Y5SbSe4 (C2/m), Br substituting for Se (site 2 of 2), 1 in 20
functional: DFT-HSE06
density of states N(E) averaged over approximately E_F ± 0.4 eV: 0.428 states/eV per atom

YSi2 (P6/mmm, hexagonal), Sb_Y defect, sublattice concentration 1/8
functional: DFT-r2SCAN
density of states N(E) averaged over approximately E_F ± 0.4 eV: 0.506 states/eV per atom